DFT results

Calculations on Cr2Ti2CN3 (Cmmm, no. 65) (superlattice with a 1 + 1 repeat) with PBEsol yield a mean interatomic distance between chromium and its 6 nearest neighbouring atoms of 2.076 Å.